DFT results

DFT-PBEsol predicts that a neutral antimony vacancy (V(Sb)) (site 3 of 4) in orthorhombic KGaSb4 (Pnma, orthorhombic) (48 atoms per supercell, pure elements as reference) has a defect formation enthalpy ΔHf of 1.24 eV.

DFT-r2SCAN predicts that a neutral Ge vacancy (site 8 of 12) in Ge6C (R3m) (42-atom cell, C-rich) has a defect formation enthalpy ΔHf of 2.52 eV.

rVV10 gives a neutral hafnium vacancy (V(Hf)) (12-fold site) in monoclinic ordered Hf0.5Zr0.5S1.5Te0.5 (P2/m, monoclinic) (24 atoms per supercell, pure elements as reference) a defect formation enthalpy ΔHf of 4.79 eV.

DFT-PBEsol predicts that a neutral selenium vacancy (V(Se)) (next to 2 Au) in monoclinic SrAuBiSe3 (P21/m, monoclinic) (24 atoms per supercell, pure elements as reference) has a defect formation enthalpy ΔHf of 1.38 eV.

PET-MAD-S 1.6 (machine-learned potential) gives a neutral indium vacancy (V(In)) in orthorhombic Sr5InGe2 (Fmmm, orthorhombic) (32 atoms per supercell, pure elements as reference) a defect formation enthalpy ΔHf of 1.57 eV.

SevenNet-0 (machine-learned potential) gives a neutral H interstitial in Al2AsSb (Pmm2) (48-atom cell, from the pure elements) a defect formation enthalpy ΔHf of 0.67 eV.

mBEEF gives a neutral cobalt vacancy (V(Co)) in trigonal Co2GaGe2 (P-3m1, trigonal) (30 atoms per supercell, pure elements as reference) (remark: doubtful: it includes the strain energy of another functional's geometry) a defect formation enthalpy ΔHf of 0.85 eV.

vdW-DF-cx gives the neutral sulfur self-interstitial (S(i)) in orthorhombic LaAuS2 (Pbcm, orthorhombic) (32 atoms per supercell, pure elements as reference) (remark: doubtful: it includes the strain energy of another functional's geometry) a defect formation enthalpy ΔHf of 0.62 eV.

PET-OMat-S (machine-learned potential) gives a neutral barium-on-calcium antisite defect (Ba(Ca)) in orthorhombic Ba5Ca (Amm2, orthorhombic) (36-atom cell, Ca-rich growth conditions) a defect formation enthalpy ΔHf of -0.11 eV.

r2SCAN+D3(BJ) gives a neutral sulfur vacancy (V(S)) (site 2 of 7) in monoclinic TaW3S7Se (Cm, monoclinic) (24 atoms per supercell, pure elements as reference) a defect formation enthalpy ΔHf of 3.87 eV.

AM05 gives a neutral Ga vacancy (site 4 of 4) in Ga7As6Sb (I-4m2) (28-atom cell, from the pure elements) (remark: doubtful: it includes the strain energy of another functional's geometry) a defect formation enthalpy ΔHf of 3.31 eV.

DFT (LDA) gives a neutral cesium vacancy (V(Cs)) in elpasolite caesium sodium bismuth chloride (30 atoms per supercell, pure elements as reference) (remark: doubtful: it includes the strain energy of another functional's geometry) a defect formation enthalpy ΔHf of 5.59 eV.

DFT-r2SCAN gives a neutral Ag vacancy (site 2 of 2) in RbAgBr3 (I4/m) (30-atom cell, from the pure elements) a defect formation enthalpy ΔHf of 1.72 eV.

mBEEF predicts that a neutral barium vacancy (V(Ba)) (4-fold site) in monoclinic BaSn2O3 (C2, monoclinic) (36 atoms per supercell, pure elements as reference) (remark: doubtful: it includes the strain energy of another functional's geometry) has a defect formation enthalpy ΔHf of 6.90 eV.

PET-MAD-S 1.6 (machine-learned potential) gives a neutral Au-on-S antisite in RbAuZnS2 (Cmme) (30-atom cell, from the pure elements) a defect formation enthalpy ΔHf of 2.71 eV.

vdW-DF3-opt1 gives the neutral palladium self-interstitial (Pd(i)) in rhombohedral PdZrF6 (R-3, rhombohedral) (32 atoms per supercell, pure elements as reference) (remark: doubtful: it includes the strain energy of another functional's geometry) a defect formation enthalpy ΔHf of 1.12 eV.

BEEF-vdW predicts that a neutral thorium vacancy (V(Th)) in triclinic ThTa2O7 (P-1, triclinic) (40 atoms per supercell, pure elements as reference) (remark: doubtful: it includes the strain energy of another functional's geometry) has a defect formation enthalpy ΔHf of 17.03 eV.

rev-vdW-DF2 predicts that a neutral sulfur vacancy (V(S)) (site 1 of 3) in monoclinic ordered GeS0.375Se0.5Te0.125 (Cm, monoclinic) (48 atoms per supercell, pure elements as reference) (remark: doubtful: it includes the strain energy of another functional's geometry) has a defect formation enthalpy ΔHf of 2.33 eV.

DFT (LDA) predicts that a neutral silver vacancy (V(Ag)) in monoclinic CsAgAu2Se2 (C2/m, monoclinic) (36 atoms per supercell, pure elements as reference) (remark: doubtful: it includes the strain energy of another functional's geometry) has a defect formation enthalpy ΔHf of 1.15 eV.

PET-MAD-S 1.6 (machine-learned potential) predicts that a neutral hafnium-on-scandium antisite defect (Hf(Sc)) in tetragonal Sc2HfPt9 (P4/mmm, tetragonal) (24 atoms per supercell, pure elements as reference) has a defect formation enthalpy ΔHf of -0.13 eV.

r2SCAN+SOC predicts that a neutral gold-on-zirconium antisite defect (Au(Zr)) in trigonal ZrAuGa (P3m1, trigonal) (54 atoms per supercell, pure elements as reference) (remark: doubtful: it includes the strain energy of another functional's geometry) has a defect formation enthalpy ΔHf of 2.70 eV.

SevenNet-0 (machine-learned potential) gives a neutral cobalt-on-iron antisite defect (Co(Fe)) (next to 4 Fe, 4 Mn and 4 Ni) in monoclinic MnFe4CoNi2 (P2/m, monoclinic) (32 atoms per supercell, pure elements as reference) a defect formation enthalpy ΔHf of -0.44 eV.

DFT-r2SCAN predicts that a neutral silver-on-aluminum antisite defect (Ag(Al)) (site 3 of 4) in tetragonal AgAl7 (P4/mmm, tetragonal) (32-atom cell, Al-rich growth conditions) (remark: doubtful) has a defect formation enthalpy ΔHf of 0.10 eV.

PET-OMAD-S (machine-learned potential) gives a neutral hafnium vacancy (V(Hf)) in tetragonal HfSiS (P4/nmm, tetragonal) (24 atoms per supercell, pure elements as reference) a defect formation enthalpy ΔHf of 4.12 eV.

DFT-HSE06 predicts that the neutral germanium self-interstitial (Ge(i)) in orthorhombic BaGa2Ge2 (Cmcm, orthorhombic) (30 atoms per supercell, pure elements as reference) (remark: doubtful: it includes the strain energy of another functional's geometry) has a defect formation enthalpy ΔHf of 1.99 eV.

DFT-HSE06 gives a neutral zinc vacancy (V(Zn)) in trigonal Zr2Pd4ZnAl (P-3m1, trigonal) (72 atoms per supercell, pure elements as reference) (remark: doubtful: it includes the strain energy of another functional's geometry) a defect formation enthalpy ΔHf of 1.53 eV.

DFT-HSE06 predicts that a neutral germanium-on-titanium antisite defect (Ge(Ti)) (site 1 of 2) in orthorhombic Ti3Pt3Ge2Si (Imm2, orthorhombic) (36 atoms per supercell, pure elements as reference) (remark: doubtful: it includes the strain energy of another functional's geometry) has a defect formation enthalpy ΔHf of 2.58 eV.

r2SCAN+D3(BJ)-ATM predicts that a neutral gallium vacancy (V(Ga)) in rhombohedral Y2Ir3Ga (R-3m, rhombohedral) (24 atoms per supercell, pure elements as reference) has a defect formation enthalpy ΔHf of 3.13 eV.

BLYP gives a neutral strontium vacancy (V(Sr)) (site 2 of 2) in monoclinic NaSr2LaS4 (P2/m, monoclinic) (32 atoms per supercell, pure elements as reference) (remark: doubtful: it includes the strain energy of another functional's geometry) a defect formation enthalpy ΔHf of 6.94 eV.

r2SCAN+rVV10 predicts that a neutral cobalt vacancy (V(Co)) (next to 6 Co, 7 Ga and 1 Ge) in orthorhombic Co6Ga5Ge (Cmmm, orthorhombic) (36 atoms per supercell, pure elements as reference) (remark: doubtful: it includes the strain energy of another functional's geometry) has a defect formation enthalpy ΔHf of 0.22 eV.

PET-MAD-S 1.6 (machine-learned potential) gives a neutral Se vacancy (site 3 of 3) in HfTaSe3Te (P3m1) (24-atom cell, from the pure elements) (remark: doubtful: it includes the strain energy of another functional's geometry) a defect formation enthalpy ΔHf of 3.53 eV.

DFT-r2SCAN predicts that a neutral lithium vacancy (V(Li)) in tetragonal RbLi2F3 (I4/mmm, tetragonal) (30 atoms per supercell, pure elements as reference) has a defect formation enthalpy ΔHf of 6.85 eV.